First-principles data

At the r2SCAN ΔSCF level, Cl on S's site next to interstitial H in 2H-MoS2 [P63/mmc] (2H polytype, at the measured lattice, charge 0, atom: Mo with 1 H at 1.62 Å and 5 S at 2.38 to 2.39 Å, 1.6 Å from the defect) (remark: such values missed their lab check, which had only other elements) shows a Mo 3d XPS chemical shift relative to the defect-free host of -0.63 eV, an initial-state contribution to the Mo 3d core-level shift relative to the perfect crystal of -0.70 eV and a final-state term of the Mo 3d CLS (referenced to the defect-free bulk) of 0.07 eV.